First-principles data

At the r2SCAN level, Au6La2Si3 in P-62m shows a Si 3p orbital occupancy per atom of 3.1 and an occupied Si 3p band centre relative to E_F of -3.73 eV. At the r²SCAN+rVV10 shifted to the HSE06 gap level, C6H8BrNO in P2_1/c shows an E_onset (direct absorption, α = 1/μm) of 4.96 eV, a theoretical absorption onset relative to the band gap of 0.20 eV, an E_onset (direct absorption, α = 10/μm) of 5.01 eV, a coefficient of direct absorption for 589 nm light of 0.00 per μm and an ideal solar cell efficiency for a 0.5 μm thick absorber with direct absorption only of 0.0 %. According to r2SCAN, Al2Rh2Mg in P4/mbm has an unscreened plasma frequency of 5.29 eV, a √⟨v_F²⟩ of 7.43 ×10⁵ m/s, a ρ_0 × λ of 13.5 ×10⁻¹⁶ Ω m², a smallest intraband plasma frequency of 4.38 eV, a largest principal value of ω_p of 5.70 eV and a resistivity–mean free path product along the best axis of 12.2 ×10⁻¹⁶ Ω m². According to r2SCAN, Ag3Pd4Sb in I4/mmm has an E_form of -0.22 eV/atom.